Computed values

Within HSE06, a neutral vacancy on the Si sublattice (next to 3 Ge and 1 Si) in SiGe in Amm2 (under +1.5% of biaxial strain in the (10-10) plane, 32-atom cell, Ge-rich) (remark: doubtful: it includes the strain energy of another functional's geometry) is found to have an energy of formation of 3.27 eV.

A neutral O interstitial in Zr3TaN2 in Cmcm (24-atom cell, from the pure elements) was studied in HSE06 (remark: doubtful: it includes the strain energy of another functional's geometry), where its energy of formation equals -4.12 eV.

A neutral vacancy on the vanadium sublattice in V3Cu in Pm-3n (32-atom cell, V-rich) was studied in PBEsol, where its energy of formation equals 2.20 eV.

A neutral Zr vacancy (14-fold site) in Zr5Al2Sb in Fmmm (32-atom cell, from the pure elements) was studied in MS-PBEl, where its energy of formation equals 2.74 eV.

A neutral vacancy on the O sublattice (next to 1 Sn) in La6SnO12 in R-3 (38-atom cell, from the pure elements) was studied in N12 (remark: doubtful: it includes the strain energy of another functional's geometry), where its energy of formation equals -0.55 eV.

A neutral S vacancy in Pt2SSe in P-4m2 (32-atom cell, from the pure elements) was studied in MACE-MPA-0 (machine-learned potential), where its energy of formation equals 3.11 eV.

Within HSE06, a neutral vacancy on the Ga sublattice (site 1 of 2) in In3Ga2As2Sb3 in Imm2 (30-atom cell, from the pure elements) (remark: doubtful: it includes the strain energy of another functional's geometry) is found to have an energy of formation of 3.37 eV.

Within PET-OMat-S (machine-learned potential), a neutral H interstitial in Pt5AlSn in P4/mmm (28-atom cell, from the pure elements) is found to have an energy of formation of 0.11 eV.